DFT results

chalcopyrite beryllium silicon nitride, wavelength: 589
functional: HSE06 with independent particles, at long wavelengths
long-wave refractive index by independent particles on HSE06's bands: 2.01
long-wave birefringence by independent particles on HSE06's bands: 0.000

ZnSe (zinc selenide) (P3̄m1), wavelength: 589
functional: HSE06 with independent particles, at long wavelengths
long-wave refractive index by independent particles on HSE06's bands: 2.04
long-wave birefringence by independent particles on HSE06's bands: 0.086
measured: ZnSe (F-43m): refractive index = 2.61 (at 600 nm, CVD material)

NaPrTe₂ (R3̄m), wavelength: 400
functional: HSE06 with independent particles, at long wavelengths
long-wave refractive index by independent particles on HSE06's bands: 2.60
long-wave birefringence by independent particles on HSE06's bands: 0.148

Cs₂LiAlAsP (C2/m), wavelength: 450
functional: HSE06 with independent particles, at long wavelengths
long-wave refractive index by independent particles on HSE06's bands: 2.51
long-wave birefringence by independent particles on HSE06's bands: 0.112